DFT results

With r2SCAN meta-GGA, we obtain for RbKSrCr2O8 [R3m] (remark: doubtful: the cell and its end members may not have kept one structure) an alloy formation enthalpy from the R-3m parent compounds K2SrCr2O8 and Rb2SrCr2O8 of 3.098 meV/atom.